Calculated properties

With hybrid DFT (HSE06), we obtain for the (10-2) surface plane of Bi3SbS6 (space group P21/m) (S-terminated, with SbS beneath, from the bulk band edges) a valence band maximum below the vacuum level of 6.03 eV.